Computed values

- CGe3Si2 in P3m1, trigonal, O_i^{0}, 24-atom supercell: r2SCAN density of states within about 0.4 eV of the Fermi level 0.081 states/eV per atom
- V2CN in P4/mmm, W substituting for V (next to 4 C and 2 N), 1 in 16: PBE density of states within about 0.4 eV of the Fermi level 0.696 states/eV per atom
- LaMo6S8 (lanthanum molybdenum sulfide) in R-3, rhombohedral, Br_S (4-fold site), 1 out of 16: PBE (remark: doubtful) density of states within about 0.4 eV of the Fermi level 0.185 states/eV per atom
- As2B5N3 in R3m, rhombohedral: rSCAN density of states within about 0.4 eV of the Fermi level 0.067 states/eV per atom
- Cu-Zn compound Cu5Zn8 in I-43m, cubic, Cu_Zn^{0} (11-fold site), 26-atom supercell: PBEsol (remark: doubtful: the average over energy may be far from the value at the Fermi level itself, and can even change the other way) density of states within about 0.4 eV of the Fermi level 0.231 states/eV per atom
- B2 cobalt aluminide in Pm-3m, cubic, Ru_Co, x_Ru = 6.25%: rev-vdW-DF2 density of states within about 0.4 eV of the Fermi level 0.390 states/eV per atom
- RhAl3 in Pm-3m, Au substituting for Rh, 1 in 8: PBEsol density of states within about 0.4 eV of the Fermi level 0.347 states/eV per atom
- GeSi3C3Sn in Cm, neutral Si-on-Ge antisite, 32-atom cell: LDA density of states within about 0.4 eV of the Fermi level 0.085 states/eV per atom
- AsNa2PRe2 in P4mm, tetragonal, at a (001) biaxial strain of +3%: PBE density of states within about 0.4 eV of the Fermi level 0.579 states/eV per atom
- GeMoSi in I4mm, tetragonal, Re_Mo, 1 out of 9: PBEsol density of states within about 0.4 eV of the Fermi level 0.191 states/eV per atom
- Pd-Co-Cu-In compound Pd2CoCuIn8 in P422, tetragonal: PBEsol density of states within about 0.4 eV of the Fermi level 0.513 states/eV per atom
- WMoC2 in Pmm2, B substituting for C (next to 4 Mo and 2 W), 6.25% B: PBE density of states within about 0.4 eV of the Fermi level 0.236 states/eV per atom
- Cu2BiSb (copper bismuth antimonide) in P-6m2, hexagonal, Cd_Bi, 25% Cd doping, -2% biaxial strain in the (0001) plane: revPBE density of states within about 0.4 eV of the Fermi level 0.356 states/eV per atom
- W-Mo compound W3Mo in Cmmm, orthorhombic, C_i^{0}, 36-atom supercell: r2SCAN density of states within about 0.4 eV of the Fermi level 0.490 states/eV per atom
- LaZn3Si2 (lanthanum zinc silicide) in P6/mmm, hexagonal: PBEsol density of states within about 0.4 eV of the Fermi level 0.409 states/eV per atom
- Ti3SnS8 (titanium tin sulfide) in P-3m1, trigonal: PBE+D3(BJ) density of states within about 0.4 eV of the Fermi level 0.194 states/eV per atom
- Ti4NbAl2C3 (titanium niobium aluminum carbide) in R3m, rhombohedral: PBE density of states within about 0.4 eV of the Fermi level 0.346 states/eV per atom
- VN in P63/mmc: TPSS density of states within about 0.4 eV of the Fermi level 0.347 states/eV per atom
- CGe7Si8 in Amm2, orthorhombic, As_Ge (site 2 of 4), x_As = 7.14%: r2SCAN density of states within about 0.4 eV of the Fermi level 0.071 states/eV per atom
- AlAsInSb in P3m1, trigonal: PBEsol density of states within about 0.4 eV of the Fermi level 0.084 states/eV per atom
- Co (cobalt) in Fm-3m, cubic, C_i^{0}, 27-atom supercell: r2SCAN density of states within about 0.4 eV of the Fermi level 0.844 states/eV per atom, spin polarisation near the Fermi level -66.44 %, net spin moment of the cell 46.48 μB, largest spin moment on one atom 1.892 μB
- Pt-Al compound Pt2Al3 in P-3m1, trigonal, Pt_Al^{0} (11-fold site), 45-atom simulation cell, -0.8% equibiaxial strain parallel to (0001): PBEsol density of states within about 0.4 eV of the Fermi level 0.223 states/eV per atom
- Ba2SrSi6 in P-1, Rb substituting for Ba, 1 in 8: r2SCAN density of states within about 0.4 eV of the Fermi level 0.247 states/eV per atom
- SnP3 (tin triphosphide) in R-3m, rhombohedral, P_i^{0}, 32-atom supercell: r2SCAN density of states within about 0.4 eV of the Fermi level 0.235 states/eV per atom